PBEsol + Boltzmann transport with a constant mean free path run on ZrGa2-type Al2Ti, r2SCAN structure, axes a < c < b (remark: not checked against measurements) finished: transverse orbital magnetoresistance Δρ/ρ (averaged over three axes, with field times mean free path at 100 T nm) = 2.6 %, transverse orbital magnetoresistance Δρ/ρ (averaged over three axes, with field times mean free path at 1000 T nm) = 54 %, longitudinal orbital magnetoresistance Δρ/ρ (averaged over three axes, with field times mean free path at 100 T nm) = 1.1 %, longitudinal orbital magnetoresistance Δρ/ρ (averaged over three axes, with field times mean free path at 1000 T nm) = 17 %
ωB97M-V//r2SCAN+rVV10 run on MoOCl4 precursor or reactant on an unpassivated monoclinic WO3(001) surface, coverage 0.92 per nm², intact (remark: not checked against measurements) finished: adsorption energy (negative if bound) = -1.19 eV
HSE06 ΔSCF on r2SCAN+rVV10 geometries run on clean (0001) surface of β-Si3N4, F atom (bonded to Si of the surface; one of 2 alike) of reacted WF6 (split into F4W (on N and Si) and 2 × F (on Si)), coverage 0.67 per nm² (remark: its lab check passed, but had no case like this; the surface is metastable, as it has a lower form; other products may be lower) finished: core-level F 1s binding energy (from the vacuum level of the adsorbate-free surface, calibrated to one measured line) = 691.62 eV
DFT-r2SCAN run on hexagonal gallium mononitride (GaN) (P63mc), Ga vacancy at the threading mixed (a+c) dislocation, Burgers vector 1/3⟨11-23⟩, line along [0001], glide plane (1-100), lowest core structure found, one defect per 10.4 Å of line (remark: not checked against measurements; a neighbour fills the vacancy at the core or in the bulk) finished: transition level above the bulk valence band (+1/-1, at the core) = 1.17 eV, transition level above the bulk valence band (+1/0, in the bulk) = 0.06 eV, transition level above the bulk valence band (0/-1, in the bulk) = 1.00 eV, transition level above the bulk valence band (-1/-2, in the bulk) = 1.33 eV, transition level above the bulk valence band (-2/-3, in the bulk) = 1.77 eV
r2SCAN+rVV10 run on a-SiO2 with CH3 bonded to surface Si at 4.1 groups/nm², C atom (in a molecule with no bond to the surface; bonded to 2 H, N and C) of intact adsorbed (3-aminopropyl)triethoxysilane, coverage 0.69 per nm² (remark: one small patch, and a learned potential made the glass) finished: shortest bond length C-H = 1.09 Å, longest bond length C-H = 1.10 Å, bond length C-N = 1.46 Å, bond length C-C = 1.53 Å, height above the adsorbate-free surface's top heavy atom = -0.6 Å
PBEsol + SOC + Landauer transport run on the (31-41) twin boundary in hcp Os (remark: the same calculation in r2SCAN missed its lab check) finished: specific resistance = 1.63 fΩ m², mean electron reflection probability = 64.9 %, Landauer conductance per area = 0.3987 ×10¹⁵ S/m²
PBEsol on r2SCAN+rVV10 geometries run on 12-cation-layer α-Al2O3(10-10) slab (corundum, R-3c) in vacuum, indexed on a 4.8 × 4.8 × 13.0 Å cell, with 6 HF taken up on each face per 62 Å² cell (remark: not checked against measurements) finished: surface energy (mean of both faces, relative to the crystal and free HF at 0 K) = -1.02 J/m², energy relative to the bulk α (corundum, R-3c) phase and free HF at 0 K = -162.9 meV per cation, energy change from the bare film (per HF taken up, negative if favorable) = -2.122 eV
r2SCAN+rVV10 run on otherwise H-covered (000-1) surface of 4H-SiC, reaction SiH2(g) → SiH2* (addition to dangling bonds; the Si atom bridges the two sites) at two neighbouring top atoms (bare C and bare C), 0.98 nm² cell (remark: this method missed its lab check on barriers; a spin crossing wasn't calculated; no saddle was found) finished: activation barrier (from the start of the path) = 0.00 eV
RPBE-D3//r2SCAN+rVV10 run on Si0.5Ge0.5(100)-(2×1) with H-capped dimers (one H per dimer atom) and adsorbed HCHO, coverage 0.82 per nm², reacted: CH3O (with H from the surface, on Si) (remark: not checked against measurements; one random arrangement of the alloy; other products may be lower) finished: reactive adsorption energy from the gas (negative if exothermic) = -1.75 eV
r2SCAN+rVV10//rev-vdW-DF2 run on reaction RuCp2* + H* → Ru(Cp)* + CpH* on Al-terminated RuAl(100) (remark: this method puts whole depositions too far uphill) finished: reaction energy (each species adsorbed separately) = -1.71 eV
r2SCAN on HSE06 geometries run on monoclinic HfO2 (P21/c), vacancy of O next to a vacancy of O, charge +1, spin 1/2, on the O site with 4 Hf at a mean 2.20 Å and the O site with 3 Hf at a mean 2.08 Å, about C1 symmetry, nucleus: O with 4 Hf at 2.16 to 2.27 Å, 6.05 Å from the atom with the most spin (remark: in a test radical the isotropic part was over 25% off the all-electron value) finished: isotropic ¹⁷O hyperfine coupling a = -9.38 MHz, axial ¹⁷O hyperfine coupling b (A∥ = a + 2b) = -1.29 MHz
DFT-r2SCAN run on amorphous In-Ga-Zn-O (In:Ga:Zn = 1:1:4), 12 O atoms (those within 4 Å of the defect) at interstitial H (charge -1; as H on metal; nearest metals Zn at 1.6 Å, Zn at 1.9 Å, Zn at 2.6 Å, Zn at 2.8 Å and Zn at 2.9 Å) (remark: not checked against measurements; a learned potential made the glass; usually not the lowest form at this charge; includes a lasting rearrangement of the glass; without the cell's charged background, about 0.2 eV higher per unit of positive charge) finished: mean initial-state O 1s binding-energy shift (relative to the same atoms without the defect) = -0.03 eV